{"compound": "[Zr(OH)4(H2O)2](aq) + NCS⁻(aq) + H⁺(aq) ⇌ [Zr(NCS)(OH)3(H2O)2](aq) + H2O", "system": "ligand, in any protonation state: thiocyanate", "method": "ωB97M-V/SMD//B3LYP-D4 with 12 explicit outer waters", "remark": "not checked against measurements, and ωB97M-V/SMD's mean absolute error on binding constants is 1.8 log units", "logarithmic equilibrium constant log K at 25 °C": 5.1, "standard Gibbs free energy change for the reaction at 25 °C [kJ mol⁻¹]": -29.0}